DFT results

monoclinic HfO2 (P21/c), Ti on Hf's site next to interstitial N, charge +2, spin 1/2, about C1 symmetry, nucleus: Hf with 7 O at 2.03 to 2.29 Å and 1 N at 2.93 Å, 2.93 Å from the atom with the most spin by DD-PBE0 on HSE06 geometries (remark: the isotropic part lacks core polarization) => Hf-177 isotropic HFCC 19.7 MHz, ¹⁷⁷Hf anisotropic hyperfine parameter b (A∥ = a + 2b) 1.45 MHz